DFT results

## monoclinic La2MgNbO6 in P21/c, B interstitial (B_i)
r2SCAN results
change of the cell's net moment with one B atom added: -3 μB

## rhombohedral CdGaSbTe(11-20) slab in R3m
the study of adsorption in HSE06+D4 (starting from r²SCAN's structures) results
adsorption energy of CO by HSE06+D4: -0.38 eV

## orthorhombic SrRhSi2 in Cmcm
r2SCAN results
density: 5.24 g/cm³
energy above competing phases: 53 meV/atom
cohesive energy: 4.86 eV/atom
states at Fermi level: 0.41 per eV per atom

## hexagonal Zr6NiSb2 in P-62m
r2SCAN results
mean linear thermal expansion at 300 K in the full quasi-harmonic approximation by r2SCAN: 8.4 10⁻⁶/K
share of the positive part of the expansion at 300 K that modes with a negative Grüneisen parameter cancel, by r2SCAN: 0.00 %

## tetragonal SrSe3 in P-421m
the study of doping limits (r²SCAN, against HSE06's band edges) results
n-type doping limit below the conduction-band bottom: 0.694 eV
p-type doping limit above the valence-band top: 0.00 eV

## hexagonal NaCo2Al9(20-21) slab in P6/mmm, no spin
r2SCAN results
work function: 4.18 eV

## Ca5Pt2 in C2/c
r2SCAN results
volume: 28.9 Å³ per atom

## NiAgBi2 in P-3m1
r²SCAN+rVV10 results
volume: 22.1 Å³ per atom